According to r2SCAN+U, Cr2O(PO4) [C2/c, No. 15] has a Cr phonon band center of 271 cm-1, a P phonon band center of 651 cm-1 and an O phonon band center of 511 cm-1.
According to r2SCAN, BaEu2PtO5 [P-4b2] has a Ba phonon band center of 90 cm-1, a Eu phonon band center of 127 cm-1, a Pt phonon band center of 156 cm-1 and an O phonon band center of 352 cm-1.